First-principles data

CoSrGe3 [I4mm]
functional: r2SCAN
atomic volume: 18.8 A^3/atom

Al4Si [I4/m]
functional: r2SCAN
optical absorption per unit volume of a small spherical particle in water between 400 and 700 nm: 2.9 μm²/μm³
optical absorption per unit volume of a small spherical particle in water between 700 and 1350 nm: 0.82 μm²/μm³

V6CoRu [Pm-3]
functional: r2SCAN
calculated Eg: 0.00 eV

Mg5Pd2ZnIn2 [P4/mbm]
functional: r2SCAN
optical absorption per unit volume of a small spherical particle in water between 400 and 700 nm: 12 μm²/μm³
optical absorption per unit volume of a small spherical particle in water between 700 and 1350 nm: 2.0 μm²/μm³